Computed values

* BiZrSc (No. 139), neutral bismuth-site vacancy (V_Bi), 30-atom cell, from the pure elements: PET-OMat-S (machine-learned potential) defect formation enthalpy ΔH_f 3.33 eV
* Al4Ga2AsSb5 (No. 5), neutral antimony-site vacancy (V_Sb) (site 1 of 5), 36-atom cell, from the pure elements: LDA (remark: doubtful: it includes the strain energy of another functional's geometry) defect formation enthalpy ΔH_f 3.36 eV
* ScHf6N8 (Fm-3m), neutral N vacancy (5-fold site), 60-atom cell, from the pure elements: PBEsol (remark: doubtful) defect formation enthalpy ΔH_f 3.35 eV
* ZrHf2C3 (No. 164), neutral zirconium-site vacancy (V_Zr), 36-atom cell, from the pure elements: SCAN (remark: doubtful: it includes the strain energy of another functional's geometry) defect formation enthalpy ΔH_f 9.79 eV
* NiCo8 (No. 139), neutral antisite nickel on the cobalt sublattice (Ni_Co) (next to 10 Co and 2 Ni), 27-atom cell, Co-rich: SevenNet-0 (machine-learned potential) defect formation enthalpy ΔH_f -0.01 eV
* ordered Sc0.5Al0.5N (No. 99), neutral antisite aluminum on the scandium sublattice (Al_Sc) (site 1 of 3), 48-atom cell, from the pure elements: r2SCAN+D3(BJ)-ATM defect formation enthalpy ΔH_f 1.22 eV
* IrZr6Sb2 (No. 157), neutral zirconium interstitial (Zr_i), 27-atom cell, from the pure elements: r²SCAN defect formation enthalpy ΔH_f 4.98 eV
* TlSe-type In0.5Ga0.5Se, neutral indium-site vacancy (V_In), 32-atom cell, from the pure elements: HSE06 (remark: doubtful: it includes the strain energy of another functional's geometry) defect formation enthalpy ΔH_f 1.10 eV
* Ga2In2PSb3 (No. 156), neutral gallium-site vacancy (V_Ga) (next to 1 P and 3 Sb), 32-atom cell, from the pure elements: r2SCAN+rVV10 (remark: doubtful) defect formation enthalpy ΔH_f 2.55 eV
* CuCs5O2Te (No. 123), neutral oxygen-site vacancy (V_O), 36-atom cell, from the pure elements: MACE-MPA-0+D3(BJ) (machine-learned potential) defect formation enthalpy ΔH_f 4.42 eV
* Hf3SrN4 (No. 194), neutral strontium interstitial (Sr_i), 48-atom cell, from the pure elements: r2SCAN+SOC (remark: doubtful: it includes the strain energy of another functional's geometry) defect formation enthalpy ΔH_f 9.96 eV
* Sn3Y2Sb (No. 141), neutral antisite yttrium on the tin sublattice (Y_Sn) (12-fold site), 24-atom cell, from the pure elements: HSE06 (remark: doubtful: it includes the strain energy of another functional's geometry) defect formation enthalpy ΔH_f 1.13 eV
* W3Ta13 (No. 38), neutral tungsten-site vacancy (V_W) (next to 7 Ta and 1 W), 32-atom cell, W-rich: PBEsol defect formation enthalpy ΔH_f 3.26 eV
* Pd5FeSb (No. 123), neutral antimony-site vacancy (V_Sb), 28-atom cell, from the pure elements: AM05 (remark: doubtful: it includes the strain energy of another functional's geometry) defect formation enthalpy ΔH_f 3.62 eV
* La7Mg (No. 225), neutral lanthanum-site vacancy (V_La) (next to 10 La and 2 Mg), 32-atom cell, Mg-rich: PET-OMat-S (machine-learned potential) defect formation enthalpy ΔH_f 1.43 eV
* AgYCaS3 (No. 11), neutral silver-site vacancy (V_Ag), 24-atom cell, from the pure elements: LDA (remark: doubtful: it includes the strain energy of another functional's geometry) defect formation enthalpy ΔH_f 1.05 eV
* SnNiZr10Sb4 (No. 5), neutral antisite nickel on the zirconium sublattice (Ni_Zr) (6-fold site), 32-atom cell, from the pure elements: r2SCAN-L (remark: doubtful: it includes the strain energy of another functional's geometry) defect formation enthalpy ΔH_f 1.25 eV
* NiPt9Ta2 (No. 123), neutral antisite tantalum on the platinum sublattice (Ta_Pt) (site 1 of 4), 24-atom cell, from the pure elements: r²SCAN defect formation enthalpy ΔH_f -1.14 eV
* SnAu2Mg (No. 123), neutral antisite magnesium on the tin sublattice (Mg_Sn), 32-atom cell, from the pure elements: PBEsol defect formation enthalpy ΔH_f -0.83 eV
* GaPtBa (No. 198), neutral barium interstitial (Ba_i), 24-atom cell, from the pure elements: r²SCAN (remark: doubtful: it includes the strain energy of another functional's geometry) defect formation enthalpy ΔH_f 2.46 eV
* In4Ga4Se5Te3 (Pm), neutral Ga-on-In antisite (site 1 of 4), 32-atom cell, from the pure elements: PET-OMat-S+D3(BJ) (machine-learned potential) defect formation enthalpy ΔH_f -0.09 eV
* Cu2AgPd3 (No. 123), neutral copper-site vacancy (V_Cu), 24-atom cell, from the pure elements: r2SCAN+D3(BJ) defect formation enthalpy ΔH_f 1.55 eV
* Ba3Nb4O12 (Im-3m), neutral Ba-on-Nb antisite, 38-atom cell, from the pure elements: r2SCAN-L (remark: doubtful: it includes the strain energy of another functional's geometry) defect formation enthalpy ΔH_f 0.42 eV
* Sn3Si11 (No. 119), neutral antisite silicon on the tin sublattice (Si_Sn) (site 1 of 2), 28-atom cell, Sn-rich: r²SCAN defect formation enthalpy ΔH_f -0.52 eV